According to ωB97M-V//ωB97X-D3(BJ), gaseous RuO(chd)(CO)2 (chd: 1,3-cyclohexadiene) (remark: a species has a lower, rearranged form) has an E(triplet) − E(singlet) of 27.0 kJ mol⁻¹.

According to DD-r2SCAN, a vacancy on the O sublattice in A-La2O3 (oxygen site having 6 lanthanum neighbours, mean distance 2.73 Å, excess of spin-up over spin-down worth 0 μB at charge +2 and 1 μB at charge +1, charge +2 relaxed to a metastable form) (remark: from an extrapolated curve; such barriers missed their lab check, and real ones can be far lower) has a classical electron capture barrier at charge +2 from the configuration coordinate diagram of 0.43 eV.

According to transition-state theory on ωB97M-V//r2SCAN+rVV10, the reaction O-[C2H6ClSi]* + HfCl4 → O-HfCl3* + [C2H6ClSi]Cl at a full inhibitor layer of dichlorodimethylsilane (bound by SiMe2Cl2 + H* → SiC2H6Cl* + HCl; 2.8 per nm²) on OH-terminated amorphous SiO2 (4.1 OH nm⁻²) (A = 1.45 nm², P = 10 Pa) (remark: not checked against measurements; one patch of a glass that a learned potential made; the slab has a lower form; with estimated vibrations) has a log10 of the net rate per site in s⁻¹ at 150 °C, ignoring competing reactions of -15.6, a log10 of the net rate per site in s⁻¹ at 250 °C, ignoring competing reactions of -12.8 and a log10 of the net rate per site in s⁻¹ at 350 °C, ignoring competing reactions of -10.9.

According to RPBE on rescaled r2SCAN geometries (VASP), Y_Ru at the (111) intrinsic stacking fault in Ru (Fm-3m, no. 225) (vs. its position in the bulk host) (remark: not checked against measurements) has a relative energy of the site with local hexagonal stacking at a distance of 1.1 Å from the middle of the fault of 0.830 eV, an E_seg (cubic stacking, 3.2 Å from the fault midplane) of 0.185 eV and an E_seg (cubic stacking, 5.4 Å from the fault midplane) of -0.104 eV.

According to detailed balance with unit sticking on r2SCAN+rVV10//rev-vdW-DF2, O2 adsorbed on the Pt(111) surface (remark: the same calculation in rev-vdW-DF2 missed its lab check on binding energies) has a log10 of the desorption rate constant in s⁻¹ at 200 °C of 7.3, a log10 of the desorption rate constant in s⁻¹ at 300 °C of 8.9 and a log10 of the desorption rate constant in s⁻¹ at 400 °C of 10.1.

At the r2SCAN + a Boltzmann size-effect model level, L12 ScGa3 ((111) surface orientation, in-plane transport direction orthogonal to [10-1], no grain boundaries, purely diffuse surface scattering) (remark: not checked against measurements; its bulk resistivity comes from a calculation that missed its lab check) shows a ρ_film (5 nm, 295 K) of 20.1 micro-ohm cm, a ρ_film (10 nm, 295 K) of 16.4 micro-ohm cm and a ρ_film (20 nm, 295 K) of 14.4 micro-ohm cm.

According to RPBE//rev-vdW-DF2, the elementary step HCOO* → CO2* + H* on F-covered Ir(111) with 13.6 preadsorbed F atoms per nm² (periodic surface cell of 1.03 square nanometres) (remark: the barrier may be too high, as the path starts above the reactants' lowest state; the saddle is mainly another motion than the bond's breaking; it binds differently on the clean surface) has a coverage-induced shift of the transition-state energy from its clean-surface value, both relative to the gas phase of 0.20 eV.

At the scalar-relativistic r2SCAN level, a free pair of neutral bromine and rhenium atoms (lowest-energy state found, ratio of the interatomic potential to the unscreened nuclear repulsion) (remark: not checked against measurements) shows a screening function χ at an internuclear separation of 0.8 Å of 0.0114, a screening function χ at an internuclear separation of 0.9 Å of 0.00795 and a screening function χ at an internuclear separation of 1 Å of 0.00557.